DFT results

According to r2SCAN meta-GGA, Ag₂Al₄Cu [R3m] (-2% (0001) biaxial strain) has a strain perpendicular to the (0001) plane of 1.518 %.